Task: estimate the r2SCAN result for the calcium gallium germanide Ca₃Ga₂Ge₄ in No. 12.
Answer: reflectance at a wavelength of 450 nm 53 %, reflectance at a wavelength of 550 nm 52 %, reflectance at a wavelength of 633 nm 51 % and reflectance at a wavelength of 650 nm 51 %

Q: What does r2SCAN give for intermetallic Nb₃MoRu in No. 63?
A: The reflectance at a wavelength of 450 nm is 63 %, the reflectance at a wavelength of 550 nm is 64 %, the reflectance at a wavelength of 633 nm is 63 % and the reflectance at a wavelength of 650 nm is 63 %.

Task: estimate the r2SCAN result for LaRhPb in P-62m.
Answer: reflectance at a wavelength of 450 nm 50 %, reflectance at a wavelength of 550 nm 49 %, reflectance at a wavelength of 633 nm 53 % and reflectance at a wavelength of 650 nm 54 %

Q: What does r2SCAN give for ZnY₆Se₃S₂ in No. 12?
A: The reflectance at a wavelength of 450 nm is 28 %, the reflectance at a wavelength of 550 nm is 37 %, the reflectance at a wavelength of 633 nm is 43 % and the reflectance at a wavelength of 650 nm is 44 %.

Task: estimate the r2SCAN result for intermetallic Ba₂NiRhIn₄ in No. 38.
Answer: reflectance at a wavelength of 450 nm 47 %, reflectance at a wavelength of 550 nm 44 %, reflectance at a wavelength of 633 nm 51 % and reflectance at a wavelength of 650 nm 52 %

Q: What does r2SCAN give for intermetallic TmAl in No. 57?
A: The reflectance at a wavelength of 450 nm is 52 %, the reflectance at a wavelength of 550 nm is 55 %, the reflectance at a wavelength of 633 nm is 58 % and the reflectance at a wavelength of 650 nm is 59 %.

Q: What does r2SCAN give for intermetallic Y₂RhAl₃ in No. 194?
A: The reflectance at a wavelength of 450 nm is 43 %, the reflectance at a wavelength of 550 nm is 55 %, the reflectance at a wavelength of 633 nm is 52 % and the reflectance at a wavelength of 650 nm is 51 %.

Task: estimate the r2SCAN result for Sc4O3N in Pm-3m.
Answer: reflectance at a wavelength of 450 nm 73 %, reflectance at a wavelength of 550 nm 88 %, reflectance at a wavelength of 633 nm 91 % and reflectance at a wavelength of 650 nm 92 %

Task: estimate the r2SCAN result for intermetallic WPt₆Cu₅ in No. 65.
Answer: reflectance at a wavelength of 450 nm 62 %, reflectance at a wavelength of 550 nm 64 %, reflectance at a wavelength of 633 nm 66 % and reflectance at a wavelength of 650 nm 65 %

Q: What does r2SCAN give for the copper tin germanide Cu₅SnGe in No. 123?
A: The reflectance at a wavelength of 450 nm is 48 %, the reflectance at a wavelength of 550 nm is 42 %, the reflectance at a wavelength of 633 nm is 58 % and the reflectance at a wavelength of 650 nm is 64 %.

Q: What does r2SCAN give for ordered Mg₀.₂₅Zn₀.₇₅Cu in No. 123?
A: The reflectance at a wavelength of 450 nm is 45 %, the reflectance at a wavelength of 550 nm is 49 %, the reflectance at a wavelength of 633 nm is 90 % and the reflectance at a wavelength of 650 nm is 93 %.

Task: estimate the r2SCAN result for intermetallic La₂AuGa₇ in No. 99.
Answer: reflectance at a wavelength of 450 nm 61 %, reflectance at a wavelength of 550 nm 59 %, reflectance at a wavelength of 633 nm 62 % and reflectance at a wavelength of 650 nm 62 %

Task: estimate the r2SCAN result for intermetallic La₂Pt₄AgSn₃ in No. 115.
Answer: reflectance at a wavelength of 450 nm 39 %, reflectance at a wavelength of 550 nm 48 %, reflectance at a wavelength of 633 nm 49 % and reflectance at a wavelength of 650 nm 49 %

Task: estimate the r2SCAN+rVV10 result for intermetallic BaScPt in No. 129.
Answer: reflectance at a wavelength of 450 nm 38 %, reflectance at a wavelength of 550 nm 52 %, reflectance at a wavelength of 633 nm 54 % and reflectance at a wavelength of 650 nm 56 %

Task: estimate the r2SCAN result for MoPd5Cu4 in P4/mmm.
Answer: reflectance at a wavelength of 450 nm 60 %, reflectance at a wavelength of 550 nm 61 %, reflectance at a wavelength of 633 nm 63 % and reflectance at a wavelength of 650 nm 63 %

Task: estimate the r2SCAN result for intermetallic Mg₂CuAu₄ in No. 139.
Answer: reflectance at a wavelength of 450 nm 67 %, reflectance at a wavelength of 550 nm 72 %, reflectance at a wavelength of 633 nm 74 % and reflectance at a wavelength of 650 nm 75 %

Q: What does r2SCAN give for intermetallic Ca₂AgZn₇ in No. 115?
A: The reflectance at a wavelength of 450 nm is 71 %, the reflectance at a wavelength of 550 nm is 81 %, the reflectance at a wavelength of 633 nm is 84 % and the reflectance at a wavelength of 650 nm is 84 %.

Task: estimate the r2SCAN result for the cobalt aluminum boride Co₂AlB₂ in No. 127.
Answer: reflectance at a wavelength of 450 nm 36 %, reflectance at a wavelength of 550 nm 36 %, reflectance at a wavelength of 633 nm 46 % and reflectance at a wavelength of 650 nm 48 %

Task: estimate the r2SCAN result for intermetallic Na₃Li₄Sn₂ in No. 164.
Answer: reflectance at a wavelength of 450 nm 35 %, reflectance at a wavelength of 550 nm 27 %, reflectance at a wavelength of 633 nm 43 % and reflectance at a wavelength of 650 nm 45 %

Q: What does r2SCAN give for Ba2AgAu6Si in R-3m?
A: The reflectance at a wavelength of 450 nm is 54 %, the reflectance at a wavelength of 550 nm is 48 %, the reflectance at a wavelength of 633 nm is 54 % and the reflectance at a wavelength of 650 nm is 55 %.

Q: What does r2SCAN give for Si in No. 206?
A: The reflectance at a wavelength of 450 nm is 55 %, the reflectance at a wavelength of 550 nm is 48 %, the reflectance at a wavelength of 633 nm is 45 % and the reflectance at a wavelength of 650 nm is 44 %.

Q: What does r2SCAN give for intermetallic Ba₂Pt₅Ag₅ in No. 47?
A: The reflectance at a wavelength of 450 nm is 54 %, the reflectance at a wavelength of 550 nm is 56 %, the reflectance at a wavelength of 633 nm is 56 % and the reflectance at a wavelength of 650 nm is 57 %.

Q: What does r2SCAN give for SnNb₄C₂P in No. 187?
A: The reflectance at a wavelength of 450 nm is 48 %, the reflectance at a wavelength of 550 nm is 51 %, the reflectance at a wavelength of 633 nm is 50 % and the reflectance at a wavelength of 650 nm is 51 %.

Q: What does r2SCAN give for ScHf in P-6m2?
A: The reflectance at a wavelength of 450 nm is 53 %, the reflectance at a wavelength of 550 nm is 56 %, the reflectance at a wavelength of 633 nm is 51 % and the reflectance at a wavelength of 650 nm is 51 %.

Q: What does r2SCAN give for intermetallic Ti₂Mo in No. 139?
A: The reflectance at a wavelength of 450 nm is 54 %, the reflectance at a wavelength of 550 nm is 56 %, the reflectance at a wavelength of 633 nm is 58 % and the reflectance at a wavelength of 650 nm is 58 %.

Task: estimate the r2SCAN+rVV10 result for the gold scandium tin telluride AuScSnTe₃ in No. 63.
Answer: reflectance at a wavelength of 450 nm 51 %, reflectance at a wavelength of 550 nm 52 %, reflectance at a wavelength of 633 nm 51 % and reflectance at a wavelength of 650 nm 51 %

Q: What does r2SCAN give for Hf₄NS₅ in No. 12?
A: The reflectance at a wavelength of 450 nm is 38 %, the reflectance at a wavelength of 550 nm is 47 %, the reflectance at a wavelength of 633 nm is 47 % and the reflectance at a wavelength of 650 nm is 46 %.

Q: What does r2SCAN give for intermetallic Ho₆Ni₂Sn in No. 71?
A: The reflectance at a wavelength of 450 nm is 49 %, the reflectance at a wavelength of 550 nm is 52 %, the reflectance at a wavelength of 633 nm is 55 % and the reflectance at a wavelength of 650 nm is 55 %.

Q: What does r2SCAN give for the titanium niobium nitride Ti₃NbN in No. 221?
A: The reflectance at a wavelength of 450 nm is 56 %, the reflectance at a wavelength of 550 nm is 55 %, the reflectance at a wavelength of 633 nm is 54 % and the reflectance at a wavelength of 650 nm is 55 %.

Task: estimate the r2SCAN result for intermetallic LaNi₂Sn in No. 51.
Answer: reflectance at a wavelength of 450 nm 48 %, reflectance at a wavelength of 550 nm 52 %, reflectance at a wavelength of 633 nm 51 % and reflectance at a wavelength of 650 nm 51 %

Q: What does r2SCAN give for Cu₃SiS₄ in No. 31?
A: The reflectance at a wavelength of 450 nm is 19 %, the reflectance at a wavelength of 550 nm is 16 %, the reflectance at a wavelength of 633 nm is 14 % and the reflectance at a wavelength of 650 nm is 13 %.

Q: What does r2SCAN give for GeNb₄Se₈ in No. 194?
A: The reflectance at a wavelength of 450 nm is 41 %, the reflectance at a wavelength of 550 nm is 37 %, the reflectance at a wavelength of 633 nm is 37 % and the reflectance at a wavelength of 650 nm is 37 %.